Compound	Case	Theory	Remark	Core-level shift (CLS) of Al 2p3/2 relative to aluminum coordinated to 3 C in the free AlMe3 molecule [eV]
pristine am-Al2O3 surface	Al atom (in C2H6Al; bonded to 2 C, and to 2 O of the surface) of reacted AlMe3 (split into C2H6Al (on Al and O) and CH3 (on Al)), coverage 0.90 per nm²	PBEsol ΔSCF on r2SCAN+rVV10 geometries	not checked against measurements; one small patch, and a learned potential made the glass; other products may be lower	0.55